Relaxed structures from a DFT study of these cases:
- interstitial I in Ni3Al (Pm-3m)
- a neutral Al vacancy in Ni3Al (Pm-3m)
- I trapped at a vacancy of Al in Ni3Al (Pm-3m)
- a neutral Ni vacancy in Ni3Al (Pm-3m)
- I trapped at a vacancy of Ni in Ni3Al (Pm-3m)
- I migration by the interstitial mechanism in Ni3Al (Pm-3m); at rest I takes a site of Al and pushes that atom out

They can include metastable forms, forms that only their symmetry keeps from distorting, and reference structures, such as a clean host or a free molecule. Many lattices were held, and may come from another functional. Learned potentials proposed many of the starting structures, and made any amorphous part.

A supercell (27 Al, 1 I and 81 Ni atoms), relaxed in r2SCAN:
109
Lattice="10.5702 0 0 0 10.5702 0 0 0 10.5702" pbc="T T T"
Ni 10.094 1.72 1.707
Ni 1.81 3.977 1.708
Ni 3.768 1.8 1.79
Ni 7.076 1.766 1.763
Ni 5.337 3.573 1.771
Ni 8.751 3.601 1.767
Ni 7.044 5.319 1.773
Ni 10.503 5.342 1.766
Ni 3.625 5.367 1.772
Ni 1.76 7.024 1.762
Ni 8.775 7.048 1.772
Ni 5.323 7.054 1.772
Ni 3.559 8.722 1.818
Ni 7.038 8.771 1.773
Ni 10.519 8.758 1.77
Ni 1.733 10.309 1.787
Ni 5.37 10.542 1.817
Ni 8.726 10.466 1.772
Al 1.601 1.899 1.941
Al -0.001 3.526 3.526
Al 3.529 3.549 3.548
Al 7.048 3.545 3.544
Ni 5.305 5.297 3.546
Ni 8.802 5.295 3.543
Al 7.052 7.042 3.545
Al 10.551 7.047 3.543
Ni 5.3 8.795 3.549
Ni 8.798 8.789 3.547
Al 10.548 10.566 3.547
Ni 5.335 1.772 3.568
Ni 8.753 1.768 3.596
Ni 1.758 5.341 3.589
Al 3.538 7.039 3.564
Ni 1.753 8.759 3.572
Al 3.543 10.553 3.579
Al 7.055 10.557 3.564
Ni 1.811 1.72 4.017
Ni 7.044 1.773 5.317
Ni 10.495 1.768 5.347
Ni 5.306 3.548 5.296
Ni 8.801 3.545 5.293
Ni 1.758 3.604 5.347
Ni 3.541 5.298 5.296
Ni 7.053 5.296 5.294
Ni 10.553 5.295 5.293
Ni 1.754 7.048 5.317
Ni 5.305 7.043 5.295
Ni 8.799 7.041 5.294
Ni 3.541 8.786 5.302
Ni 7.05 8.79 5.295
Ni 10.549 8.788 5.296
Ni 5.309 10.556 5.302
Ni 8.798 10.555 5.296
Ni 3.636 1.773 5.372
Ni 1.752 10.462 5.371
Ni 1.761 1.765 7.02
Ni 8.775 1.773 7.05
Al 7.052 3.547 7.04
Al 10.551 3.546 7.048
Al 3.54 3.566 7.041
Ni 5.305 5.297 7.041
Ni 8.799 5.296 7.039
Al 3.539 7.03 7.028
Al 7.052 7.043 7.041
Al 10.549 7.042 7.04
Ni 5.302 8.793 7.038
Ni 8.798 8.789 7.041
Al 3.543 10.553 7.029
Al 7.066 10.557 7.027
Al 10.529 10.556 7.041
Ni 5.324 1.774 7.056
Ni 1.753 5.32 7.051
Ni 1.753 8.77 7.056
Ni 3.553 1.818 8.727
Ni 3.538 8.749 8.748
Ni 1.705 10.543 8.726
Ni 5.348 10.561 8.747
Ni 7.038 1.774 8.768
Ni 10.524 1.773 8.76
Ni 8.797 3.549 8.786
Ni 1.753 3.571 8.76
Ni 5.301 3.551 8.793
Ni 3.541 5.304 8.785
Ni 7.05 5.297 8.788
Ni 10.549 5.298 8.788
Ni 5.302 7.04 8.792
Ni 8.798 7.043 8.788
Ni 1.753 7.053 8.77
Ni 7.054 8.793 8.791
Ni 10.544 8.793 8.792
Ni 8.79 10.555 8.784
Ni 1.727 1.802 10.339
Ni 5.374 1.819 10.538
Ni 8.723 1.774 10.459
Al 3.546 3.582 10.548
Ni 1.753 5.369 10.467
Ni 1.706 8.72 10.532
I 3.554 10.541 10.536
Al 10.513 10.551 10.549
Al 7.055 3.567 10.555
Al 10.544 3.551 10.562
Ni 5.309 5.304 10.555
Ni 8.797 5.298 10.554
Al 3.543 7.028 10.552
Al 7.065 7.029 10.556
Al 10.528 7.039 10.555
Ni 5.347 8.749 10.56
Ni 8.79 8.786 10.554
Al 7.066 10.552 10.552

A supercell (27 Al, 1 I and 81 Ni atoms), relaxed in r2SCAN:
109
Lattice="10.5702 0 0 0 10.5702 0 0 0 10.5702" pbc="T T T"
Ni 5.391 1.836 0
Ni 1.782 2.751 0.017
Al 10.339 3.647 -0.001
Al 3.773 3.68 0.003
Ni 1.759 5.232 0.012
Ni 8.772 5.342 0.002
Ni 5.348 5.354 0.003
Al -0.001 7.027 0.003
Al 3.504 7.005 0.005
Al 7.075 7.006 0
Ni 5.395 8.665 0.003
Al 7.118 10.55 0
Ni 0.047 1.723 1.688
Ni 5.369 0.002 1.849
Ni 3.467 1.79 1.769
Ni 7.066 1.773 1.783
Ni 5.327 3.537 1.802
Ni 8.787 3.526 1.796
Ni 3.539 5.306 1.804
Ni 7.054 5.286 1.796
Ni 10.56 5.303 1.798
Ni 5.307 7.028 1.798
Ni 8.792 7.026 1.796
Ni 1.757 7.071 1.767
Ni 3.539 8.78 1.827
Ni 7.062 8.782 1.791
Ni 10.508 8.791 1.807
Ni 8.783 10.567 1.806
Al 1.682 10.426 1.935
Ni 1.758 3.621 1.999
Ni 1.747 1.695 3.55
Ni 5.297 1.777 3.534
Ni 8.809 1.777 3.522
Al 7.056 3.531 3.548
Al 10.538 3.506 3.541
Ni 5.298 5.284 3.539
Ni 8.806 5.281 3.538
Al 3.536 7.046 3.544
Al 7.05 7.028 3.543
Al 10.556 7.048 3.54
Ni 5.312 8.791 3.549
Al 3.621 0.002 3.644
Al 7.068 0.001 3.565
Al 3.555 3.523 3.559
Ni 1.758 5.345 3.571
Ni 1.753 8.809 3.588
Ni 8.782 8.782 3.55
Al 10.434 -0.001 3.659
Ni 5.327 0.005 5.307
Ni 8.762 0.002 5.309
Ni 3.526 1.777 5.291
Ni 7.052 1.784 5.287
Ni 10.561 1.779 5.295
Ni 1.756 3.535 5.269
Ni 5.299 3.528 5.283
Ni 8.805 3.526 5.284
Ni 3.537 5.288 5.273
Ni 7.05 5.28 5.282
Ni 10.558 5.281 5.273
Ni 1.759 7.036 5.268
Ni 5.299 7.033 5.281
Ni 8.797 7.028 5.282
Ni 3.544 8.787 5.29
Ni 7.044 8.782 5.289
Ni 10.546 8.78 5.295
Ni 1.752 10.558 5.322
Al 3.564 0.004 6.989
Al 7.072 0 7.003
Al 10.489 0.003 6.991
Ni 1.752 1.787 7.017
Ni 5.293 1.786 7.036
Al 3.55 3.546 7.006
Al 7.055 3.534 7.022
Al 10.543 3.531 7.026
Ni 1.758 5.341 6.976
Ni 5.301 5.285 7.026
Ni 8.802 5.282 7.026
Al 3.542 7.022 7.018
Al 7.049 7.028 7.027
Al 10.55 7.021 7.022
Ni 1.756 8.704 6.966
Ni 5.304 8.784 7.022
Ni 8.789 8.775 7.026
Ni 8.811 1.785 7.051
Ni 1.696 10.44 8.471
Ni 1.758 3.657 8.604
Ni 5.399 0.001 8.689
Ni 3.52 8.752 8.742
Ni 8.761 10.563 8.742
Ni 3.472 1.832 8.796
Ni 7.065 1.78 8.783
Ni 5.325 3.543 8.769
Ni 8.786 3.535 8.773
Ni 3.546 5.305 8.774
Ni 7.052 5.293 8.776
Ni 10.553 5.304 8.779
Ni 1.758 7.02 8.81
Ni 5.297 7.029 8.776
Ni 8.801 7.027 8.775
Ni 7.06 8.774 8.778
Ni 10.533 8.76 8.754
Ni 0.038 1.76 8.866
Ni 1.723 0.723 10.475
Ni 1.691 8.809 10.545
Al 10.258 10.433 10.519
I 3.874 10.497 10.514
Ni 8.775 1.778 10.566
Al 7.076 3.572 10.569
Ni 8.753 8.711 10.568

A supercell (27 Al, 1 I and 81 Ni atoms), relaxed in r2SCAN:
109
Lattice="10.5702 0 0 0 10.5702 0 0 0 10.5702" pbc="T T T"
Ni 1.824 5.286 0.038
Ni 5.222 5.286 0.038
Ni 8.809 5.288 -0.001
Al 3.523 1.739 1.678
Ni 1.469 3.419 1.697
Ni 5.579 3.42 1.697
Ni 8.81 3.492 1.748
Ni 3.524 4.174 1.709
Ni 7.084 5.294 1.75
Ni 10.535 5.295 1.75
Ni 7.089 1.669 1.751
Ni 10.53 1.669 1.751
Ni 3.522 6.217 1.775
Ni 8.809 7.067 1.753
Ni 1.551 7.167 1.758
Ni 5.494 7.165 1.758
Ni 3.524 8.726 1.759
Ni 7.102 8.866 1.756
Ni 10.514 8.866 1.756
Ni 1.823 10.553 1.751
Ni 5.224 10.553 1.751
Ni 8.808 10.56 1.756
Ni 1.746 1.716 3.523
Ni 5.301 1.716 3.523
Ni 8.81 1.741 3.527
Al 7.099 3.517 3.545
Al 10.519 3.517 3.546
Ni 8.809 5.287 3.515
Ni 1.746 5.352 3.469
Ni 5.3 5.352 3.469
Al 7.096 7.063 3.548
Al 10.521 7.063 3.549
Ni 1.716 8.821 3.546
Ni 5.332 8.821 3.546
Ni 8.809 8.824 3.533
Al 7.057 10.564 3.534
Al 10.561 10.564 3.535
Al 3.524 10.453 3.591
Al 3.524 7.203 3.758
I 3.522 3.557 3.925
Ni 7.076 1.748 5.297
Ni 10.545 1.748 5.298
Ni 8.81 3.526 5.29
Ni 7.068 5.299 5.282
Ni 10.552 5.3 5.283
Ni 8.809 7.05 5.295
Ni 1.711 7.066 5.324
Ni 5.337 7.066 5.323
Ni 7.073 8.814 5.296
Ni 10.548 8.814 5.297
Ni 1.727 10.56 5.305
Ni 5.322 10.56 5.305
Ni 8.81 10.567 5.291
Ni 3.526 1.647 5.384
Ni 1.642 3.524 5.39
Ni 5.406 3.523 5.389
Ni 3.524 5.398 5.432
Ni 3.525 8.848 5.375
Ni 8.81 1.743 7.045
Ni 1.714 8.816 7.049
Ni 5.335 8.816 7.049
Ni 8.809 8.808 7.048
Al 7.076 10.561 7.047
Al 10.543 10.561 7.048
Ni 1.724 1.74 7.058
Ni 5.326 1.74 7.058
Al 3.524 3.506 7.123
Al 7.116 3.527 7.067
Al 10.502 3.526 7.068
Ni 1.717 5.302 7.063
Ni 5.332 5.301 7.063
Ni 8.809 5.301 7.052
Al 3.524 7.103 7.076
Al 7.082 7.053 7.053
Al 10.536 7.053 7.054
Al 3.525 10.545 7.066
Ni 3.525 5.334 8.737
Ni 3.525 8.835 8.729
Ni 3.525 1.678 8.751
Ni 7.071 1.742 8.793
Ni 10.55 1.741 8.793
Ni 1.69 3.524 8.759
Ni 5.359 3.524 8.76
Ni 8.809 3.523 8.803
Ni 7.053 5.298 8.821
Ni 10.565 5.297 8.821
Ni 8.809 7.047 8.807
Ni 1.715 7.052 8.782
Ni 5.333 7.052 8.782
Ni 7.073 8.809 8.801
Ni 10.547 8.809 8.801
Ni 1.724 10.555 8.788
Ni 5.325 10.555 8.788
Ni 8.809 10.563 8.802
Al 3.524 3.486 10.181
Al 3.524 7.17 10.343
Ni 1.77 1.732 10.521
Ni 5.278 1.732 10.521
Al 7.098 3.518 10.507
Al 10.521 3.517 10.506
Al 7.075 7.044 10.541
Al 10.542 7.044 10.54
Ni 1.718 8.813 10.546
Ni 5.329 8.813 10.546
Al 3.524 10.441 10.469
Ni 8.809 1.736 10.558
Ni 8.809 8.816 10.557
Al 7.052 10.563 10.552
Al 10.566 10.563 10.552

A supercell (27 Al, 1 I and 81 Ni atoms), relaxed in r2SCAN:
109
Lattice="10.5702 0 0 0 10.5702 0 0 0 10.5702" pbc="T T T"
Al 7.046 3.532 0.002
Al 3.646 3.764 0.009
Al 10.446 3.768 0.01
Ni 1.762 5.323 0.006
Ni 5.337 5.335 0.003
Ni 8.755 5.336 0.003
I 1.761 0.018 1.728
Ni 1.761 3.478 1.7
Ni 7.045 1.773 1.753
Ni 5.308 3.548 1.791
Ni 8.784 3.548 1.792
Ni 0.005 5.32 1.795
Ni 3.517 5.319 1.794
Ni 7.045 5.292 1.785
Ni 5.293 7.037 1.786
Ni 8.799 7.037 1.786
Ni 1.762 7.07 1.768
Ni 3.585 8.806 1.769
Ni 7.045 8.773 1.789
Ni 10.507 8.806 1.768
Ni 5.336 10.546 1.782
Ni 8.757 10.546 1.782
Ni 3.693 1.754 1.994
Ni 10.402 1.754 1.996
Al 0.003 3.557 3.55
Al 3.52 3.556 3.549
Al 7.046 3.563 3.537
Ni 1.762 5.282 3.508
Ni 5.277 5.293 3.534
Ni 8.815 5.293 3.534
Al 7.046 7.019 3.536
Al 0.004 7.051 3.538
Al 3.519 7.051 3.538
Ni 5.308 8.775 3.545
Ni 8.784 8.774 3.545
Ni 1.762 1.752 3.606
Ni 5.376 1.778 3.6
Ni 8.717 1.778 3.6
Ni 1.761 8.834 3.567
Al 7.047 10.546 3.551
Al 3.712 10.554 3.724
Al 10.382 10.553 3.725
Ni 3.55 1.782 5.319
Ni 7.046 1.795 5.296
Ni 10.545 1.782 5.319
Ni 1.762 3.53 5.292
Ni 5.288 3.554 5.287
Ni 8.805 3.554 5.287
Ni 0.011 5.288 5.278
Ni 3.512 5.288 5.278
Ni 7.045 5.291 5.28
Ni 1.762 7.036 5.28
Ni 5.281 7.022 5.28
Ni 8.811 7.022 5.28
Ni 3.529 8.774 5.303
Ni 7.045 8.754 5.289
Ni 10.566 8.773 5.304
Ni 5.356 10.55 5.35
Ni 8.737 10.549 5.35
Ni 1.762 10.567 5.306
Ni 1.762 1.773 7.031
Ni 5.367 1.793 6.99
Ni 8.725 1.793 6.99
Al 0.005 3.568 7.037
Al 3.518 3.568 7.038
Al 7.046 3.566 7.037
Ni 5.281 5.288 7.032
Ni 8.812 5.288 7.032
Al 0.005 7.014 7.02
Al 3.518 7.013 7.02
Al 7.046 7.008 7.026
Ni 1.763 8.788 7.043
Ni 5.298 8.75 7.024
Ni 8.795 8.75 7.024
Al 3.537 10.523 7.017
Al 7.046 10.54 7.016
Al 10.557 10.522 7.016
Ni 1.762 5.271 7.06
Ni 3.666 1.746 8.565
Ni 10.426 1.745 8.562
Ni 3.538 8.743 8.739
Ni 10.558 8.743 8.738
Ni 5.39 10.542 8.699
Ni 8.703 10.541 8.698
Ni 1.761 0.045 8.821
Ni 7.045 1.791 8.814
Ni 5.304 3.553 8.785
Ni 8.788 3.553 8.785
Ni 0.004 5.309 8.785
Ni 3.519 5.308 8.786
Ni 7.046 5.288 8.789
Ni 1.762 7.039 8.794
Ni 5.293 7.018 8.779
Ni 8.8 7.018 8.778
Ni 7.045 8.745 8.764
Ni 1.761 3.454 8.9
Al 3.837 10.344 10.372
Al 10.255 10.343 10.371
Ni 0.736 1.736 10.543
Ni 2.779 1.733 10.544
Ni 1.761 8.804 10.504
Al 7.046 0 10.551
Ni 5.253 1.774 10.567
Ni 8.838 1.774 10.568
Al 3.54 7.046 10.565
Al 7.046 7.006 10.568
Al 10.553 7.045 10.565
Ni 5.387 8.711 10.559
Ni 8.706 8.711 10.559

A supercell (27 Al, 1 I and 81 Ni atoms), relaxed in r2SCAN:
109
Lattice="10.5702 0 0 0 10.5702 0 0 0 10.5702" pbc="T T T"
Al 7.085 3.521 0
I 3.6 3.831 0.013
Al 10.417 3.761 0.005
Ni 8.754 5.35 0.004
Ni 1.692 5.387 0.012
Ni 5.399 5.399 0.006
Al 7.08 7.045 0
Al 3.526 7.128 0.009
Al 10.535 7.091 0.007
Al 1.76 0.079 1.684
Ni 7.054 1.77 1.756
Ni 1.694 3.427 1.764
Ni 5.328 3.522 1.819
Ni 8.788 3.547 1.798
Ni 7.055 5.299 1.794
Ni 10.569 5.325 1.802
Ni 1.752 7.107 1.782
Ni 5.297 7.059 1.797
Ni 8.805 7.052 1.796
Ni 3.533 8.842 1.802
Ni 7.057 8.781 1.798
Ni 10.557 8.851 1.785
Ni 5.345 10.534 1.795
Ni 8.762 10.548 1.788
Ni 3.501 5.376 1.861
Ni 3.646 1.656 2.027
Ni 10.426 1.717 1.983
Al 7.055 3.552 3.545
Ni 1.746 5.285 3.522
Ni 5.279 5.296 3.54
Ni 8.816 5.301 3.536
Al 7.051 7.036 3.541
Al 0.007 7.073 3.535
Ni 5.304 8.79 3.546
Ni 8.801 8.79 3.544
Ni 1.749 8.881 3.521
Al 7.055 10.549 3.549
Ni 1.749 1.705 3.569
Ni 5.363 1.76 3.595
Ni 8.733 1.765 3.589
Al 3.507 3.525 3.566
Al 10.56 3.538 3.558
Al 3.505 7.087 3.558
Al 10.476 10.546 3.634
Al 3.606 10.527 3.655
Ni 3.539 1.759 5.304
Ni 7.054 1.776 5.287
Ni 10.543 1.765 5.302
Ni 1.75 3.522 5.287
Ni 5.288 3.546 5.28
Ni 8.803 3.547 5.283
Ni 0.003 5.298 5.275
Ni 3.506 5.294 5.27
Ni 7.046 5.298 5.279
Ni 1.747 7.05 5.279
Ni 5.288 7.034 5.275
Ni 8.813 7.037 5.278
Ni 3.518 8.786 5.291
Ni 7.051 8.775 5.284
Ni 10.567 8.791 5.294
Ni 5.327 10.549 5.312
Ni 1.749 10.566 5.303
Ni 8.776 10.551 5.314
Ni 1.747 1.761 7.021
Ni 5.369 1.77 6.977
Ni 8.734 1.774 6.988
Al 3.514 3.556 7.001
Al 7.052 3.556 7.022
Al 10.557 3.562 7.015
Ni 1.749 5.283 7.041
Ni 5.283 5.297 7.021
Ni 8.808 5.299 7.027
Al 3.515 7.049 6.992
Al 7.05 7.029 7.021
Al 10.568 7.037 7.018
Ni 1.749 8.802 7.047
Ni 5.302 8.772 7.019
Ni 8.801 8.776 7.023
Al 3.523 10.502 6.994
Al 7.052 10.545 7.016
Al 10.562 10.532 7.024
Ni 3.643 1.69 8.512
Ni 10.43 1.751 8.585
Ni 3.51 5.374 8.724
Ni 3.531 8.758 8.74
Ni 5.353 10.534 8.73
Ni 8.745 10.546 8.734
Ni 7.051 1.775 8.81
Ni 1.699 3.455 8.827
Ni 5.322 3.53 8.752
Ni 8.786 3.553 8.773
Ni 7.051 5.296 8.78
Ni 10.563 5.324 8.779
Ni 5.299 7.043 8.774
Ni 8.8 7.037 8.773
Ni 1.751 7.065 8.789
Ni 7.053 8.773 8.762
Ni 10.558 8.768 8.753
Ni 1.764 0.044 8.857
Ni 2.799 1.68 10.539
Al 3.768 10.281 10.476
Al 10.337 10.344 10.465
Ni 0.765 1.748 10.566
Ni 5.286 1.707 10.566
Ni 8.849 1.767 10.565
Ni 5.398 8.722 10.566
Ni 8.724 8.743 10.564
Ni 1.748 8.841 10.562
Al 7.06 10.568 10.558

A supercell (27 Al, 1 I and 81 Ni atoms), relaxed in r2SCAN:
109
Lattice="10.5702 0 0 0 10.5702 0 0 0 10.5702" pbc="T T T"
Ni 8.749 1.8 0.008
Al 10.557 3.564 0.012
Ni 1.818 8.748 0.038
Al 6.987 10.558 0.002
Ni 8.807 8.747 0.075
Ni 0.057 7.82 1.742
Ni 5.212 0.027 1.774
Ni 2.128 0.115 1.814
Ni 8.571 0.083 1.833
Ni 6.995 1.817 1.772
Ni 10.564 1.758 1.828
Ni 3.591 1.893 1.766
Ni 1.734 3.535 1.764
Ni 5.318 3.534 1.765
Ni 8.818 3.536 1.765
Ni 3.581 5.173 1.765
Ni 7.001 5.237 1.767
Ni 10.565 5.344 1.763
Ni 2.048 6.915 1.767
Ni 8.615 6.944 1.769
Ni 5.217 7.012 1.768
Al 3.561 8.796 1.774
Ni 6.974 8.799 1.773
Ni 0.087 9.849 1.822
Ni 5.293 1.789 3.544
Al 7.04 3.533 3.539
Al 10.558 3.541 3.527
Ni 1.782 5.253 3.549
Ni 5.295 5.272 3.544
Ni 8.776 5.273 3.54
Al 7.014 7.052 3.541
Ni 1.733 8.814 3.496
Ni 5.238 8.798 3.544
Ni 8.883 8.807 3.467
Ni 1.792 1.803 3.558
Ni 8.768 1.793 3.553
Al 3.541 3.533 3.562
Al 3.539 6.953 3.645
Al 6.987 10.561 3.56
Al 3.563 0.086 3.668
Al 10.565 0.142 3.824
Al 0.004 6.923 3.755
Ni 1.798 0.01 5.334
Ni 8.748 -0.001 5.304
Ni 3.545 1.803 5.326
Ni 7.03 1.775 5.289
Ni 10.561 1.852 5.344
Ni 1.778 3.533 5.3
Ni 5.301 3.531 5.302
Ni 8.772 3.535 5.291
Ni 10.561 5.228 5.327
Ni 3.542 5.257 5.324
Ni 7.035 5.287 5.289
Ni 1.784 7.034 5.324
Ni 5.296 7.042 5.299
Ni 8.769 7.044 5.298
Ni 3.516 8.798 5.288
Ni 7.051 8.796 5.27
Ni 10.566 8.795 5.319
Ni 5.299 10.568 5.303
Al 3.575 0.001 7.025
Al 10.551 0.017 6.981
Ni 1.778 1.788 7.034
Ni 5.303 1.775 7.046
Ni 8.771 1.778 7.033
Al 3.545 3.528 7.045
Al 7.039 3.53 7.044
Al 10.554 3.556 7.022
Ni 1.78 5.27 7.04
Ni 5.302 5.282 7.042
Ni 8.771 5.28 7.041
Al 3.551 7.04 7.037
Al 7.032 7.045 7.038
Al 10.553 7.003 7.022
Ni 1.773 8.799 7.03
Ni 5.298 8.796 7.037
Ni 8.782 8.799 7.029
Al 7.011 10.566 7.023
Ni 1.841 0.001 8.707
Ni 10.56 1.888 8.698
Ni 10.562 5.219 8.744
Ni 10.566 8.746 8.71
Ni 8.704 10.562 8.73
Ni 3.547 1.792 8.765
Ni 7.03 1.767 8.8
Ni 1.778 3.533 8.785
Ni 5.302 3.526 8.788
Ni 8.773 3.533 8.797
Ni 3.543 5.257 8.76
Ni 7.034 5.286 8.796
Ni 1.792 7.028 8.752
Ni 5.296 7.042 8.783
Ni 8.764 7.038 8.778
Ni 3.533 8.799 8.787
Ni 7.038 8.796 8.81
Ni 5.303 10.567 8.787
I 10.564 0.082 10.262
Al 0.004 6.895 10.319
Al 3.575 0.085 10.456
Al 3.548 3.535 10.532
Ni 1.788 5.253 10.542
Al 3.556 6.943 10.451
Ni 1.811 1.82 10.566
Ni 5.298 1.785 10.554
Al 7.038 3.534 10.558
Ni 5.296 5.267 10.553
Ni 8.77 5.274 10.553
Al 6.995 7.04 10.556
Ni 5.237 8.798 10.557

A supercell (27 Al, 1 I and 81 Ni atoms), relaxed in r2SCAN:
109
Lattice="10.5702 0 0 0 10.5702 0 0 0 10.5702" pbc="T T T"
Ni 1.797 1.813 0.003
Ni 1.762 5.346 0.037
Al 7.021 7.029 0.004
Ni 1.867 8.679 0.074
Ni 0.738 7.046 1.747
Ni 1.896 0.009 1.82
Ni 8.684 0.045 1.829
Ni 5.278 0.064 1.771
Ni 3.545 1.817 1.767
Ni 7.035 1.756 1.771
Ni 10.561 1.805 1.812
Ni 1.751 3.524 1.768
Ni 5.381 3.467 1.768
Ni 8.737 3.462 1.769
Ni 3.664 5.012 1.77
Ni 10.428 5.068 1.772
Ni 7.063 5.29 1.77
Ni 2.752 6.965 1.761
Ni 5.238 6.997 1.77
Ni 8.84 7.053 1.766
Ni 6.998 8.799 1.77
Al 3.708 8.926 1.774
Ni 10.443 9.025 1.834
Ni 1.762 1.781 3.537
Ni 1.757 5.349 3.484
Al 7.038 7.043 3.525
Ni 1.804 8.737 3.479
Al 0.016 0.028 3.591
Al 7.012 0.016 3.561
Al 3.539 0.106 3.649
Ni 5.296 1.785 3.55
Ni 8.801 1.763 3.55
Al 3.521 3.508 3.582
Al 7.057 3.51 3.552
Al 10.567 3.52 3.574
Ni 5.322 5.242 3.554
Ni 8.776 5.262 3.552
Ni 5.29 8.834 3.578
Ni 8.761 8.833 3.558
Al 3.65 6.991 3.79
Al 10.44 7.051 3.769
Ni 5.294 0.02 5.314
Ni 8.799 0.012 5.292
Ni 0.003 1.77 5.294
Ni 3.521 1.795 5.324
Ni 7.049 1.768 5.299
Ni 1.757 3.539 5.287
Ni 5.3 3.514 5.306
Ni 8.801 3.512 5.298
Ni 3.53 5.239 5.333
Ni 7.049 5.261 5.3
Ni 10.563 5.26 5.313
Ni 1.761 7.041 5.319
Ni 5.351 7.039 5.344
Ni 8.74 7.045 5.338
Ni 0.001 8.835 5.315
Ni 3.526 8.828 5.314
Ni 7.044 8.825 5.312
Ni 1.765 10.567 5.29
Al 3.537 0.019 7.032
Al 7.043 0.016 7.033
Al 10.567 0.021 7.014
Ni 1.758 1.772 7.037
Ni 5.295 1.773 7.046
Ni 8.807 1.763 7.039
Al 3.525 3.513 7.045
Al 7.054 3.511 7.045
Al 10.567 3.52 7.025
Ni 1.762 5.273 7.041
Ni 5.303 5.26 7.042
Ni 8.793 5.263 7.041
Al 3.542 7.042 7.04
Al 7.049 7.041 7.04
Al 10.552 7.03 7.031
Ni 1.764 8.815 7.037
Ni 5.295 8.824 7.042
Ni 8.801 8.827 7.035
Ni 5.354 7.04 8.74
Ni 8.736 7.041 8.746
Ni 10.567 8.792 8.731
Ni 5.298 0.018 8.778
Ni 8.764 0.007 8.762
Ni 0.002 1.814 8.75
Ni 3.524 1.787 8.769
Ni 7.049 1.762 8.794
Ni 1.757 3.539 8.802
Ni 5.301 3.51 8.784
Ni 8.802 3.513 8.791
Ni 3.532 5.24 8.752
Ni 10.563 5.247 8.759
Ni 7.048 5.26 8.786
Ni 1.767 7.036 8.768
Ni 3.533 8.828 8.774
Ni 7.042 8.827 8.776
Ni 1.802 10.564 8.759
Al 3.67 6.979 10.305
Al 10.436 7.006 10.308
I 0.029 0.004 10.542
Al 3.559 0.103 10.466
Al 3.533 3.518 10.515
Al 7.05 3.515 10.548
Al 10.567 3.541 10.536
Ni 5.324 5.238 10.545
Ni 8.771 5.257 10.546
Ni 5.29 8.835 10.522
Al 7.01 0.012 10.562
Ni 5.301 1.782 10.55
Ni 8.771 1.79 10.563
Ni 8.719 8.779 10.56

A supercell (27 Al, 1 I and 81 Ni atoms), relaxed in r2SCAN:
109
Lattice="10.5702 0 0 0 10.5702 0 0 0 10.5702" pbc="T T T"
Ni 5.383 1.781 0.001
I 3.482 3.522 0.002
Al 7.068 3.529 0.001
Al 10.537 3.52 0.005
Ni 8.751 5.225 0.005
Ni 5.385 5.273 0.006
Ni 1.706 5.368 0.013
Al 10.3 6.931 0.001
Al 3.785 6.967 0.003
Al 7.066 7.04 0.001
Ni 1.751 7.788 0.033
Ni 0.047 8.846 1.705
Ni 3.475 8.847 1.706
Ni 3.566 1.706 1.84
Ni 7.054 1.77 1.792
Ni 10.515 1.756 1.798
Ni 1.709 3.481 1.826
Ni 5.349 3.53 1.827
Ni 8.786 3.529 1.794
Ni 3.539 5.31 1.844
Ni 7.055 5.287 1.796
Ni 10.548 5.263 1.801
Ni 8.775 7.047 1.804
Ni 5.326 7.054 1.802
Ni 7.053 8.803 1.785
Ni 5.329 10.562 1.795
Ni 8.775 10.568 1.797
Al 1.753 0.136 1.886
Ni 1.758 6.959 2.022
Ni 8.782 1.765 3.547
Ni 5.297 5.29 3.544
Ni 8.802 5.29 3.541
Al 10.53 7.07 3.547
Ni 5.299 8.804 3.524
Ni 8.804 8.803 3.526
Ni 1.756 8.884 3.546
Al 7.052 10.564 3.55
Ni 1.752 1.738 3.592
Ni 5.314 1.764 3.551
Al 3.539 3.506 3.566
Al 7.059 3.533 3.554
Al 10.537 3.508 3.555
Ni 1.755 5.223 3.58
Al 7.051 7.047 3.553
Al 3.56 7.083 3.558
Al 3.631 10.554 3.64
Al 10.457 10.564 3.632
Ni 1.756 0.006 5.334
Ni 3.545 1.766 5.298
Ni 7.049 1.768 5.29
Ni 10.544 1.767 5.298
Ni 1.756 3.522 5.27
Ni 5.302 3.532 5.283
Ni 8.795 3.532 5.283
Ni 3.537 5.292 5.273
Ni 7.049 5.294 5.283
Ni 10.555 5.292 5.274
Ni 1.755 7.043 5.269
Ni 5.298 7.051 5.285
Ni 8.802 7.05 5.286
Ni 3.529 8.8 5.296
Ni 7.05 8.797 5.29
Ni 10.563 8.8 5.296
Ni 5.33 10.562 5.309
Ni 8.769 10.562 5.31
Ni 5.31 1.773 7.025
Ni 8.787 1.773 7.03
Ni 1.754 1.851 6.97
Al 3.546 3.54 6.998
Al 7.058 3.535 7.019
Al 10.531 3.54 7.01
Ni 1.756 5.235 6.97
Ni 5.3 5.291 7.022
Ni 8.797 5.291 7.026
Al 7.051 7.044 7.021
Al 10.537 7.044 7.024
Al 3.551 7.058 7.012
Ni 1.754 8.787 7.028
Ni 8.806 8.794 7.05
Al 3.581 10.545 7.007
Al 7.051 10.564 7.029
Al 10.508 10.561 7.019
Ni 5.296 8.794 7.052
Ni 1.757 0.131 8.514
Ni 1.756 6.926 8.6
Ni 3.55 1.744 8.717
Ni 5.341 3.532 8.746
Ni 3.548 5.313 8.738
Ni 8.759 0.002 8.755
Ni 7.052 1.777 8.779
Ni 10.533 1.793 8.76
Ni 1.709 3.543 8.753
Ni 8.792 3.531 8.779
Ni 7.053 5.282 8.779
Ni 10.537 5.266 8.78
Ni 5.326 7.045 8.772
Ni 8.774 7.039 8.769
Ni 7.053 8.799 8.786
Ni 5.341 10.567 8.758
Ni 0.03 8.803 8.855
Ni 3.486 8.801 8.855
Al 3.802 0.074 10.522
Al 10.287 0.112 10.521
Ni 1.711 1.671 10.53
Ni 1.753 9.795 10.467
Al 7.065 0.003 10.569
Ni 8.747 1.825 10.569
Ni 5.345 8.803 10.569
Ni 8.769 8.805 10.569
